Simulation summary

transition-state theory on r²SCAN+rVV10 predicts that the reaction Mo(cht)(CO)3 → Mo(cht)(CO)2* + CO (Mo(cht)(CO)3 = tricarbonyl(cycloheptatriene)molybdenum) at a full inhibitor layer of bis(dimethylamino)dimethylsilane (bound by SiMe2(NMe2)2 + H* → SiC4H12N* + C2H7N; 2.1 per nm²), less one molecule per cell, on amorphous SiO2 with 4.1 OH per 100 Å² of surface (1.45 nm² periodic slab, gas held at 10 Pa) (remark: not checked against measurements; a lower path may exist; an unconfirmed saddle; one patch of a glass that a learned potential made; the reference layer relaxed to a lower form; the slab has a lower form; with estimated vibrations) has a Arrhenius activation energy of the reaction from the adsorbed state (250 °C) of 1.82 eV, a log10 of the prefactor of the reaction from the adsorbed state in s⁻¹ (250 °C) of 12.8, a log10 of the rate constant of the reaction from the adsorbed state in s⁻¹ (250 °C) of -4.7, a log10 of the reverse rate constant in s⁻¹ (250 °C) of 9.6 and a log10 of the reaction probability per collision (250 °C) of -16.6. transition-state theory on rev-vdW-DF2//r²SCAN+rVV10 gives the reaction N-H* + SiMe3Cl → N-SiMe3* + HCl (SiMe3Cl = chlorotrimethylsilane) on a-Si3N4 with an areal density of 4.3 per nm² for NH2 and 4.3 per nm² for NH (1.16 nm² periodic slab, gas held at 10 Pa) (remark: this method missed its lab check on sticking probabilities; its edge-sharing tetrahedra may be unusually reactive; one patch of a glass that a learned potential made; the slab has a lower form) a Arrhenius activation energy of the reaction from the adsorbed state (250 °C) of 0.93 eV, a log10 of the rate constant of the reaction from the adsorbed state in s⁻¹ (250 °C) of 1.4 and a log10 of the reaction probability per collision (250 °C) of -10.7. transition-state theory on optB88-vdW//r²SCAN+rVV10 predicts that the reaction [C5H7O2]* + Ru(tmm)(CO)3 → [C5H7O2]Ru(tmm)(CO)2* + CO (Ru(tmm)(CO)3 = tricarbonyl(trimethylenemethane)ruthenium) at a full inhibitor layer of acetylacetone (enol) (bound by Hacac + OH* → C5H7O2* + H2O; 3.6 per nm²) on amorphous Al2O3 with 7.2 OH per nm² (1.11 nm² cell, gas at 10 Pa) (remark: not checked against measurements; an unconfirmed saddle; one patch of a glass that a learned potential made; the slab has a lower form; with estimated vibrations) has a Arrhenius activation energy of the reaction from the adsorbed state (250 °C) of 1.60 eV, a log10 of the rate constant of the reaction from the adsorbed state in s⁻¹ (250 °C) of -3.4, a log10 of the reverse rate constant in s⁻¹ (250 °C) of 10.1 and a log10 of the reaction probability per collision (250 °C) of -15.1. transition-state theory on optB88-vdW//r²SCAN+rVV10 gives the reaction HfCl4 → HfCl3* + Cl* at a full inhibitor layer of butylphosphonic acid (bound by BuPO3H2 → PC4H10O3* + ½ H2; 5.7 per nm²), less one molecule per cell, on bare Ru(0001) slab (1.57 nm² periodic slab, gas held at 10 Pa) (remark: not checked against measurements; from a constrained structure, not a true saddle; the inhibitors move aside, over an unknown barrier; the reference layer relaxed to a lower form; the top may be a constrained point on the way into the layer; with estimated vibrations) a Arrhenius activation energy of the reaction from the adsorbed state (250 °C) of 1.93 eV, a log10 of the rate constant of the reaction from the adsorbed state in s⁻¹ (250 °C) of -5.7, a log10 of the reverse rate constant in s⁻¹ (250 °C) of -15.2 and a log10 of the reaction probability per collision (250 °C) of -18.7.